Calculated properties

cubic Y₂O₃, yttrium monovacancy, charge -3, on the Y site with 6 O at 2.28 Å, atom: Y with 6 O at 2.14 to 2.42 Å, 3.5 Å from the defect
functional: HSE06 ΔSCF on r²SCAN geometries
remark: such values missed their lab check, which had only other elements
ΔEB(Y 3d) relative to the same site in the perfect lattice: -1.06 eV
Y 3d core-level shift with respect to the site-averaged pristine bulk value: -1.09 eV